First-principles data

compound, symmetry, case, theory, remark, result, measured
ordered Ta0.5Nb0.5O2, No. 47, "uniaxial ε_[010] = +1%, ε⊥ = 0", DFT-PBEsol, -, "N(E) within ~0.4 eV of EF 0.428 states/eV per atom; strain energy 1.844 meV per atom; σ (uniaxial, tension positive) 5.488 GPa", -
Mn2AsCl, No. 187, -, DFT (LDA), -, calculated Eg (direct) 0.841 eV, -
Nb2Si3C5, R3m, at 4 GPa, DFT-PBEsol, -, volume per atom 11.5 A^3/atom, -
Fe5Co2MnPtNi, No. 6, -, optB86b-vdW, -, total magnetic moment per atom 1.93 μ_B/atom, -
InScN2, P3m1, on the lattice of InAlN2, HSE03, -, calculated band gap 2.83 eV, -
Fe4CoPt5, No. 123, -, EAM (force field), without LO-TO splitting, ω_max(Γ) 239 cm^-1, -
ordered AlP0.5Sb0.5, No. 160, in the Al2PAs lattice, DFT-HSE06, -, calculated Eg (direct) 1.269 eV, -
Ca2Sm2Ni4Si3, No. 63, -, DFT-PBE, -, volume per atom 18.8 A^3/atom, -
ordered Cd0.5Hg0.5Se, No. 156, biaxially strained by +0.5% in the (0001) plane, DFT-r2SCAN, -, relative change in the (0001) interplanar spacing -0.446 %, -
TlGaTe2, R-3m, -, PET-OMat-S (machine-learned potential), -, C44 9.83 GPa; Poisson's ratio (Voigt–Reuss–Hill average) 0.382; longitudinal sound speed in the polycrystalline material 2.347 km/s; aggregate shear-wave velocity VS 1.026 km/s; θD from elastic constants 110.6 K, "TlGaTe2 (TlSe type, I4/mcm): Debye temperature = 155 K"
Zn4GeSi3N8, No. 81, biaxially strained by +0.8% in the (110) plane, vdW-DF-C09, -, calculated Eg (direct) 3.073 eV, -
TaW2Mo2C5, No. 156, "P3m1 ordering, 20% unlike pairs", DFT-PBE, -, N(E) within ~0.4 eV of EF 0.299 states/eV per atom, -
CuIn3, No. 166, -, DFT-PBE, -, N(E) within ~0.2 eV of EF 0.371 states/eV per atom, -
B2 TiPt, Pm-3m, -, DFT (LDA), -, N(E) within ~0.2 eV of EF 1.369 states/eV per atom; ⟨vF⟩ 4.072 10⁵ m/s, -
Cr3Fe3Ni2C2, No. 115, uniaxial [110] strain of -1.6%, PET-OMat-S (machine-learned potential), -, volume per atom 10.5 A^3/atom, -
Ta2NbN3, No. 25, "uniaxial ε_[010] = +3%, ε⊥ = 0", DFT-PBEsol, -, average nearest-neighbor distance 2.088 Å; smallest first-neighbour distance of tantalum 2.032 Å; distance from Ta to its farthest first-shell neighbor 2.182 Å, -